Simulation summary

When the removal of one surface atom as GaF3(g) on rearranged form of bare β-Ga2O3(010), after replacing 7.3 O per nm² by 2 F each (1.37 nm² cell) is calculated with HSE06//r2SCAN+rVV10 (remark: not checked against measurements; a rebuilt layer, which a real surface needn't reach; an upper bound), the removal energy at the easiest site found, with any ligands taken from the surface is 3.99 eV.